{"formula": "the gas-phase reaction Ti(NEt2)(OMe)3 → Ti(NHEt)(OMe)3 + C2H4", "xc": "transition-state theory on CCSD(T)//PBE0-D3(BJ)", "remark": "not checked against measurements", "log10 of the high-pressure rate constant in s⁻¹ (200 °C)": -17.6, "log10 of the high-pressure rate constant in s⁻¹ (300 °C)": -12.2, "log10 of the high-pressure rate constant in s⁻¹ (400 °C)": -8.4}
{"formula": "gas-phase reaction Sn(tBu)4 → SnH(tBu)3 + Me2C=CH2", "xc": "transition-state theory on r2SCAN-D4//PBE0-D3(BJ)", "remark": "not checked against measurements", "log10 of the high-pressure rate constant in s⁻¹ (200 °C)": -20.1, "log10 of the high-pressure rate constant in s⁻¹ (300 °C)": -14.0, "log10 of the high-pressure rate constant in s⁻¹ (400 °C)": -9.7}